Computed values

| Formula | Space group | Theory | Result |
|---|---|---|---|
| Mg4N | No. 221 | PET-OMat-S (machine-learned potential) | lowest ω_opt(Γ) (< 0 if imaginary) 197.3 1/cm |
| MgZnO2 | Pc | GGA-PBEsol | static k value 7.5 |